First-principles data

Crystal & Symmetry & System & Method & Remark & Result \\
\hline
a-InGaZnO (In:Ga:Zn = 4:1:1) & - & O atom (bonded to 4 In; 2.88 Å from the defect) at an O vacancy holding one H (charge +1; as H on metal; the missing O was bonded to 3 In and 1 Zn; nearest metals Zn at 1.9 Å, In at 2.1 Å, In at 2.2 Å, In at 2.4 Å and In at 3.6 Å) & r2SCAN meta-GGA & not checked against measurements; a learned potential made the glass; without the cell's charged background, about 0.2 eV higher per unit of positive charge; with the core hole its sign may differ & ΔE$_{B}$(O 1s, initial state) with respect to the pristine-film O average 0.49 eV; O 1s BE shift (initial state only, same atom, defective minus pristine) 0.12 eV \\
β-N$_{4}$Si$_{3}$ & P6$_{3}$/m, no. 176 & point defect $\mathrm{Sb_{N}}$, charge +1, spin 1/2, on the N site with 3 Si at a mean 1.74 Å, about Cs symmetry, nucleus: Sb with 3 Si at 2.41 to 2.61 Å and 2 N at 2.69 Å, part of the defect and with the most spin & DD-PBE0 on HSE06 geometries & this charge is never the stable one; the isotropic part lacks core polarization & isotropic ¹²¹Sb hyperfine coupling constant -7.07 MHz; ¹²¹Sb dipolar hyperfine coupling T (A∥ = a$_{iso}$ + 2T) 366 MHz \\
gas-phase silylation reaction MoBr$_{4}$ + SiH$_{4}$ → Mo(SiH$_{3}$)Br$_{3}$ + HBr & - & - & PW6B95-D3(BJ)//ωB97X-D3(BJ) & not checked against measurements & heat of reaction ΔH at 298 K 94.0 kJ mol⁻¹ \\
Si0.5Ge0.5(100), with OH on each dimer's Si and H on its Ge, on alternate sides of the row & - & - & r2SCAN+rVV10 & one random arrangement of the alloy; a thin slab's edges, which may be those of its other face & E$_{VBM}$ vs. vacuum level -4.69 eV; conduction band edge energy on the absolute vacuum scale -3.37 eV \\
N-doped antipolar Pbca ZrO$_{2}$ (3.12% of anion sites) with charge-compensating vacancies on 1.56% of the O sites & - & Zr$_{32}$O$_{61}$N$_{2}$ cell at its equilibrium lattice parameters & r2SCAN+rVV10 & not checked against measurements & energy relative to the polar orthorhombic Pca2_1 phase -10.5 meV per formula unit \\
a-InGaZnO (In:Ga:Zn = 2:1:2) & - & In atom (bonded to 5 O; 2.99 Å from the defect) at interstitial H (charge -1; as H on metal; nearest metals Ga at 1.7 Å, In at 1.9 Å, In at 3.0 Å, Ga at 3.0 Å and In at 3.2 Å) & r2SCAN meta-GGA & such values missed their lab check, which had only other elements; a learned potential made the glass; usually not the lowest form at this charge & quadrupole coupling constant C_Q of ¹¹⁵In 165 MHz; electric field gradient asymmetry parameter 0.66 \\
isolated slab with 6 metal-atom layers built from bulk P42/nmc Hf$_{0.5}$Zr$_{0.5}$O$_{2}$ in the (001) orientation & - & indexed on a 3.6 × 3.6 × 5.2 Å cell, Hf and Zr in alternate planes, in-plane lattice relaxed, with areas as cut, bare & r2SCAN+rVV10 & not checked against measurements; the film left that phase as it relaxed, and what it became depends on the search & mean metal–ligand bond distance ⟨d⟩ in metal layer 1 numbered from the surface and averaged over the two faces 2.068 angstrom; mean metal–ligand bond distance ⟨d⟩ in metal layer 2 numbered from the surface and averaged over the two faces 2.119 angstrom; mean metal–ligand bond distance ⟨d⟩ in metal layer 3 numbered from the surface and averaged over the two faces 2.132 angstrom \\
aqueous C9H8NO⁺ & - & singlet, protonated at phenolic O and ring N; ligand, in any protonation state: 8-hydroxyquinolinate & ωB97M-V/SMD//B3LYP-D4 with no outer waters & - & IAO charge on the most negative donor atom -0.55 e; intrinsic atomic orbital (IAO) charge of the most positive hydrogen 0.435 e \\
gas-phase reaction Sn(OtBu)4 + H2O → Sn(OH)(OtBu)3 + tBuOH & - & - & PBE0-D3(BJ) & not checked against measurements & heat of reaction at 298 K (ΔH, negative if exothermic) 9.6 kJ mol⁻¹; entropy change of the reaction at 298 K and 1 bar 57 J/(mol K) \\
gaseous W(CO)5(OH2)⁺ & - & cation of: aquapentacarbonyltungsten & ωB97M-V//ωB97X-D3(BJ) & - & multiplicity of the electronic ground state 2 \\
CH$_{3}$C(O)NCH$_{2}$* dissociation to CH$_{3}$C(O)NCH* + H* at the (10$\bar{1}$5) surface of ruthenium & - & - & RPBE//rev-vdW-DF2 & - & activation energy (E$_{a}$) relative to the adsorbed reactant state 0.72 eV; saddle-point energy with respect to the gaseous reactant -1.38 eV \\
CuMgSn & F$\bar{4}$3m, no. 216 & r²SCAN geometry & r2SCAN + spin-orbit coupling + Boltzmann transport with a constant mean free path & not checked against measurements & orbital contribution to the transverse MR ratio (3-axis avg., B·λ = 100 T·nm) 0.62 %; orbital contribution to the transverse MR ratio (3-axis avg., B·λ = 1000 T·nm) 21 %; longitudinal orbital magnetoresistance Δρ/ρ at Bℓ = 100 T nm, averaged over three axes 0.61 %; longitudinal orbital magnetoresistance Δρ/ρ at Bℓ = 1000 T nm, averaged over three axes 17 % \\